DFT results

| formula | symmetry | case | functional | volume [Å³/atom] |
|---|---|---|---|---|
| orthorhombic Cs1 F6 Mn1 Ni1 | Imma, #74 | - | r2SCAN+U | 15.4 |
| KPtTaTe3 | C2/m | no spin | r²SCAN | 29.3 |